intermetallic WFe2 (space group Fd-3m) | r²SCAN | wavelength at the reflectance minimum 700 nm | reflectance at the dip minimum 55 %
intermetallic Ta2RuPt6 (space group C2/m) | r²SCAN | wavelength at the reflectance minimum 540 nm | reflectance at the dip minimum 55 %
thulium copper arsenide TmCuAs2 (space group P4/nmm) | r²SCAN | wavelength at the reflectance minimum 460 nm | reflectance at the dip minimum 37 %
lanthanum yttrium selenide La2YSe3 (space group P-3m1) | r2SCAN+rVV10 | wavelength at the reflectance minimum 400 nm | reflectance at the dip minimum 7 %
barium tin nitride Ba7Sn3N2 (space group Cmmm) | r²SCAN | wavelength at the reflectance minimum 610 nm | reflectance at the dip minimum 39 %
intermetallic Sr3LaAl8 (space group P3m1) | r²SCAN | wavelength at the reflectance minimum 390 nm | reflectance at the dip minimum 55 %
NiAs-type CrSe (space group P63/mmc) | r²SCAN | wavelength at the reflectance minimum 500 nm | reflectance at the dip minimum 15 %
Sc3ON2 (space group Immm) | r²SCAN | wavelength at the reflectance minimum 530 nm | reflectance at the dip minimum 1 %
intermetallic MgHfIrPd (space group F-43m) | r²SCAN | wavelength at the reflectance minimum 480 nm | reflectance at the dip minimum 33 %
intermetallic TiNiRhIn (space group F-43m) | r²SCAN | wavelength at the reflectance minimum 560 nm | reflectance at the dip minimum 43 %
lanthanum ruthenium indium boride LaRu2In2B (space group P4/mmm) | r²SCAN | wavelength at the reflectance minimum 570 nm | reflectance at the dip minimum 41 %
CuAl3 (space group P42/n) | r²SCAN | wavelength at the reflectance minimum 610 nm | reflectance at the dip minimum 78 %